First-principles data

r2SCAN gives Y2GaSn (space group P21/m) a magnetic moment of 0.00 μB per atom. r2SCAN gives D022-TiGa3 a magnetic moment of 0.00 μB per atom. r2SCAN predicts that MnCo7 (space group Fm-3m) has a magnetic moment of 1.98 μB per atom. r2SCAN predicts that NiPdSi (space group P-62m) has a magnetic moment of 0.00 μB per atom. HSE06 gives SrAg2V4O12 (space group P4/nbm) a magnetic moment of 0.00 μB per atom. r2SCAN gives YTcI (space group R-3m) a magnetic moment of 0.00 μB per atom. r2SCAN+rVV10 predicts that BiCl3 (space group Pnma) has a magnetic moment of 0.00 μB per atom. r2SCAN predicts that Sc3P2 (space group Pnma) has a magnetic moment of 0.00 μB per atom. r2SCAN predicts that Li4MgN2 (space group Immm) has a magnetic moment of 0.00 μB per atom. r2SCAN predicts that L12 MnPd3 (space group Pm-3m) (remark: the magnetic order is undecided) has a magnetic moment of 0.00 μB per atom. r2SCAN gives PaPt2Al (space group P63/mmc) a magnetic moment of 0.00 μB per atom. r2SCAN gives PdF2-type MgF2 a magnetic moment of 0.00 μB per atom. r2SCAN predicts that CsCO2F (space group P21/m) has a magnetic moment of 0.00 μB per atom. r2SCAN gives CaZnOS (space group P63mc) a magnetic moment of 0.00 μB per atom. r2SCAN gives B1 YAs a magnetic moment of 0.00 μB per atom. r2SCAN gives TiV5 (space group C2/m) a magnetic moment of 0.00 μB per atom.